Simulation summary

TaPt14Cu [P4/mmm] by DFT-PBEsol -> C$_{33}$ 381.3 GPa, C$_{44}$ 96.66 GPa, isotropic Poisson ratio (VRH) 0.355
hexagonal Mo-Co compound Mo$_{4}$Co$_{3}$ [P6/mmm] by GAM -> C$_{33}$ 554.6 GPa, C$_{44}$ 120.1 GPa, isotropic Poisson ratio (VRH) 0.279
hexagonal tantalum chromium phosphide TaCrP [P$\bar{6}$2m] by DFT-r2SCAN -> C$_{33}$ 330.7 GPa, C$_{44}$ 169.8 GPa, maximum local spin moment 0.000 μB, isotropic Poisson ratio (VRH) 0.339, longitudinal acoustic velocity (polycrystalline average) 6.040 km s⁻¹, polycrystalline shear wave velocity 2.981 km s⁻¹
rhombohedral hafnium zirconium niobium nitride Hf$_{3}$Zr$_{2}$Nb$_{2}$N$_{7}$ [R3m] by DFT-r2SCAN -> C$_{33}$ 440.8 GPa, C$_{44}$ 204.6 GPa, isotropic Poisson ratio (VRH) 0.255
MgPt5Ag2 [I4/mmm] by DFT-PBEsol -> C$_{33}$ 252.0 GPa, C$_{44}$ 86.58 GPa, isotropic Poisson ratio (VRH) 0.350, longitudinal acoustic velocity (polycrystalline average) 4.191 km s⁻¹, polycrystalline shear wave velocity 2.016 km s⁻¹, Debye temperature from elastic wave velocities 271.5 K
trigonal Sc-Au-Ga compound Sc$_{2}$AuGa$_{3}$ [P3m1] by DFT-PBEsol -> C$_{33}$ 135.2 GPa, C$_{44}$ 68.33 GPa, isotropic Poisson ratio (VRH) 0.255, longitudinal acoustic velocity (polycrystalline average) 4.751 km s⁻¹, polycrystalline shear wave velocity 2.724 km s⁻¹, Debye temperature from elastic wave velocities 344.8 K
tetragonal titanium molybdenum nitride TiMoN [P4/nmm] by DFT-r2SCAN -> C$_{33}$ 490.1 GPa, C$_{44}$ 111.9 GPa, isotropic Poisson ratio (VRH) 0.278, longitudinal acoustic velocity (polycrystalline average) 7.712 km s⁻¹, polycrystalline shear wave velocity 4.275 km s⁻¹, Debye temperature from elastic wave velocities 622.8 K
rhombohedral cesium gold arsenide Cs$_{5}$AuAs$_{2}$ [R$\bar{3}$m] by DFT-r2SCAN -> C$_{33}$ 40.36 GPa, C$_{44}$ 3.27 GPa, isotropic Poisson ratio (VRH) 0.340, longitudinal acoustic velocity (polycrystalline average) 2.209 km s⁻¹, polycrystalline shear wave velocity 1.087 km s⁻¹, Debye temperature from elastic wave velocities 105.9 K
tetragonal Hf-Ta-Al compound HfTa$_{2}$Al$_{2}$ [P4/mbm] by DFT-PBEsol -> C$_{33}$ 234.2 GPa, C$_{44}$ 129.0 GPa, isotropic Poisson ratio (VRH) 0.236, longitudinal acoustic velocity (polycrystalline average) 5.122 km s⁻¹, polycrystalline shear wave velocity 3.013 km s⁻¹, Debye temperature from elastic wave velocities 383.9 K
trigonal La-Pd-Al compound La$_{2}$Pd$_{6}$Al [P$\bar{3}$m1] by DFT-PBEsol -> C$_{33}$ 164.9 GPa, C$_{44}$ 32.17 GPa, isotropic Poisson ratio (VRH) 0.346, longitudinal acoustic velocity (polycrystalline average) 4.363 km s⁻¹, polycrystalline shear wave velocity 2.118 km s⁻¹, Debye temperature from elastic wave velocities 268.2 K
CaV2Ga4 [I4/mmm] by DFT-PBEsol -> C$_{33}$ 203.1 GPa, C$_{44}$ 81.77 GPa, isotropic Poisson ratio (VRH) 0.224, longitudinal acoustic velocity (polycrystalline average) 5.814 km s⁻¹, polycrystalline shear wave velocity 3.469 km s⁻¹, Debye temperature from elastic wave velocities 454.6 K
tetragonal W-Ru-Pt compound W$_{5}$RuPt$_{4}$ [P4/mmm] by DFT-PBEsol -> C$_{33}$ 517.3 GPa, C$_{44}$ 204.1 GPa, isotropic Poisson ratio (VRH) 0.281, longitudinal acoustic velocity (polycrystalline average) 5.239 km s⁻¹, polycrystalline shear wave velocity 2.891 km s⁻¹, Debye temperature from elastic wave velocities 389.1 K
tetragonal zirconium molybdenum silicide Zr$_{2}$MoSi$_{2}$ [P4/mbm] by DFT-r2SCAN -> C$_{33}$ 259.5 GPa, C$_{44}$ 138.0 GPa, isotropic Poisson ratio (VRH) 0.237, longitudinal acoustic velocity (polycrystalline average) 6.993 km s⁻¹, polycrystalline shear wave velocity 4.104 km s⁻¹, Debye temperature from elastic wave velocities 525.6 K
trigonal Sr-Mg-Au-Ga compound SrMgAu$_{2}$Ga$_{2}$ [P$\bar{3}$m1] by DFT-PBEsol -> C$_{33}$ 89.40 GPa, C$_{44}$ 24.00 GPa, isotropic Poisson ratio (VRH) 0.301, longitudinal acoustic velocity (polycrystalline average) 3.632 km s⁻¹, polycrystalline shear wave velocity 1.938 km s⁻¹, Debye temperature from elastic wave velocities 233.7 K
tetragonal Sr-Au-Ga compound Sr$_{4}$AuGa [P4/mmm] by DFT-PBEsol -> C$_{33}$ 28.14 GPa, C$_{44}$ 11.61 GPa, isotropic Poisson ratio (VRH) 0.256, longitudinal acoustic velocity (polycrystalline average) 2.874 km s⁻¹, polycrystalline shear wave velocity 1.645 km s⁻¹, Debye temperature from elastic wave velocities 166.1 K
rhombohedral hafnium tungsten titanium carbide Hf$_{2}$WTiC$_{4}$ [R3m] by DFT-PBEsol -> C$_{33}$ 522.0 GPa, C$_{44}$ 220.9 GPa, isotropic Poisson ratio (VRH) 0.210, longitudinal acoustic velocity (polycrystalline average) 6.840 km s⁻¹, polycrystalline shear wave velocity 4.144 km s⁻¹, Debye temperature from elastic wave velocities 611.5 K